DFT results

Cs3Ca2US6 (C2/m)
functional: r2SCAN+rVV10 shifted to the HSE06 gap
long-wavelength limit of the optical refractive index n_∞: 2.08
ε_inf: 4.31
index of refraction at 589 nm: 2.16
long-wavelength refractive-index anisotropy: 0.028
birefringence Δn at 589 nm: 0.038
V-number: 18

F4 Fr2 Zn1 (I4/mmm)
functional: r2SCAN shifted to the HSE06 gap
long-wavelength limit of the optical refractive index n_∞: 1.61
ε_inf: 2.58
index of refraction at 589 nm: 1.62
long-wavelength refractive-index anisotropy: 0.003
birefringence Δn at 589 nm: 0.003
V-number: 74

F6 Hg3 O2 Ru1 (P-3m1)
functional: r2SCAN+rVV10 shifted to the HSE06 gap
long-wavelength limit of the optical refractive index n_∞: 1.80
ε_inf: 3.26
index of refraction at 589 nm: 1.85
long-wavelength refractive-index anisotropy: 0.145
birefringence Δn at 589 nm: 0.163
direct optical absorption onset E_onset at 1 μm⁻¹: 2.48 eV

O19 Sr7 W4 (C2/m)
functional: r2SCAN shifted to the HSE06 gap
long-wavelength limit of the optical refractive index n_∞: 2.09
ε_inf: 4.35
index of refraction at 589 nm: 2.14
long-wavelength refractive-index anisotropy: 0.064
birefringence Δn at 589 nm: 0.069
V-number: 27

O8 Pt1 S2 Sr1 (C2/m)
functional: r2SCAN shifted to the HSE06 gap
long-wavelength limit of the optical refractive index n_∞: 1.69
ε_inf: 2.87
index of refraction at 589 nm: 1.71
long-wavelength refractive-index anisotropy: 0.103
birefringence Δn at 589 nm: 0.112
V-number: 52

Cl6 K1 Pu1 Sc1 (P-31c)
functional: r2SCAN+rVV10 shifted to the HSE06 gap
long-wavelength limit of the optical refractive index n_∞: 2.20
ε_inf: 4.85
long-wavelength refractive-index anisotropy: 0.653
birefringence Δn at 589 nm: 1.705
direct optical absorption onset E_onset at 1 μm⁻¹: 1.12 eV
calculated absorption edge offset above E_g: 0.03 eV

F2 Mo1 O2 (Cmcm)
functional: r2SCAN+rVV10 shifted to the HSE06 gap
long-wavelength limit of the optical refractive index n_∞: 2.01
ε_inf: 4.05
index of refraction at 589 nm: 2.06
long-wavelength refractive-index anisotropy: 0.353
birefringence Δn at 589 nm: 0.395
V-number: 27

Cl9 K3 Mo2 (P63/m)
functional: r2SCAN+U+rVV10 shifted to the HSE06 gap
long-wavelength limit of the optical refractive index n_∞: 1.84
ε_inf: 3.40
index of refraction at 589 nm: 1.89
long-wavelength refractive-index anisotropy: 0.031
birefringence Δn at 589 nm: 0.038
V-number: 23

Ba2 Cs1 H11 Ni2 (I4/mmm)
functional: r2SCAN shifted to the HSE06 gap
long-wavelength limit of the optical refractive index n_∞: 2.62
ε_inf: 6.88
index of refraction at 589 nm: 2.50
long-wavelength refractive-index anisotropy: 1.291
birefringence Δn at 589 nm: 0.683
direct optical absorption onset E_onset at 1 μm⁻¹: 1.11 eV

Np1 O6 Sr1 Ta1 (P-31c)
functional: r2SCAN shifted to the HSE06 gap
long-wavelength limit of the optical refractive index n_∞: 1.97
ε_inf: 3.88
index of refraction at 589 nm: 2.03
long-wavelength refractive-index anisotropy: 0.236
birefringence Δn at 589 nm: 0.284
V-number: 17

BiTeI (P63mc)
functional: r2SCAN+rVV10 shifted to the HSE06 gap
long-wavelength limit of the optical refractive index n_∞: 3.32
ε_inf: 11.0
index of refraction at 589 nm: 4.37
long-wavelength refractive-index anisotropy: 0.198
birefringence Δn at 589 nm: 0.718
direct optical absorption onset E_onset at 1 μm⁻¹: 1.78 eV
expt.: BiTeI (P3m1): electronic permittivity 19 (in the basal plane)

Sr2H2IBr (P4mm)
functional: r2SCAN+rVV10 shifted to the HSE06 gap
long-wavelength limit of the optical refractive index n_∞: 1.96
ε_inf: 3.86
index of refraction at 589 nm: 2.02
long-wavelength refractive-index anisotropy: 0.004
birefringence Δn at 589 nm: 0.010
V-number: 26

Cl1 Sc1 Te1 (Pmmn)
functional: r2SCAN+rVV10 shifted to the HSE06 gap
long-wavelength limit of the optical refractive index n_∞: 2.65
ε_inf: 7.03
index of refraction at 589 nm: 2.99
long-wavelength refractive-index anisotropy: 0.556
birefringence Δn at 589 nm: 0.716
direct optical absorption onset E_onset at 1 μm⁻¹: 1.66 eV

As1 Co1 O4 (Imma)
functional: r2SCAN+U shifted to the HSE06 gap
long-wavelength limit of the optical refractive index n_∞: 2.09
ε_inf: 4.38
index of refraction at 589 nm: 2.15
long-wavelength refractive-index anisotropy: 0.049
birefringence Δn at 589 nm: 0.063
V-number: 26

H2 Rb2 S4 Th1 (C2/m)
functional: r2SCAN+rVV10 shifted to the HSE06 gap
long-wavelength limit of the optical refractive index n_∞: 2.00
ε_inf: 3.99
index of refraction at 589 nm: 2.07
long-wavelength refractive-index anisotropy: 0.134
birefringence Δn at 589 nm: 0.172
V-number: 17

ordered ZrTe0.5Se1.5 (Cc)
functional: r2SCAN+rVV10 shifted to the HSE06 gap
long-wavelength limit of the optical refractive index n_∞: 3.45
ε_inf: 11.9
index of refraction at 589 nm: 3.70
long-wavelength refractive-index anisotropy: 0.823
birefringence Δn at 589 nm: 0.666
direct optical absorption onset E_onset at 1 μm⁻¹: 1.31 eV